{"compound": "gallium on the hafnium site near the interface of a-HfO2 on a-InGaZn4O7", "system": "a-HfO2 side, 6.1 Å from interface 1, site with 7 O nearest neighbors", "method": "DFT-r2SCAN", "remark": "one site in one model; a metastable level in HSE06; includes a wider rearrangement of the stack; the same calculation in HSE06 missed its lab check", "+1/0 trap level above the valence band edge of amorphous InGaZn4O7 [eV]": 0.99}
{"compound": "near-interfacial V_O defect with one N atom added, a-Al2O3 on a-InGaZn4O7", "system": "2.2 Å into the a-InGaZn4O7 from interface 1", "method": "HISS", "remark": "one site in one model; includes a wider rearrangement of the stack; the same calculation in HSE06 missed its lab check", "+3/+2 trap level above the valence band edge of amorphous InGaZn4O7 [eV]": 1.48, "+3/0 trap level above the valence band edge of amorphous InGaZn4O7 [eV]": 1.72, "+2/0 trap level above the valence band edge of amorphous InGaZn4O7 [eV]": 1.84}